{"formula": "Pb2CrWO6", "sg": "Fm-3m", "case": "-0.8% uniaxial strain along [110]", "xc": "r²SCAN", "net magnetic moment μ [μB/atom]": 0.20}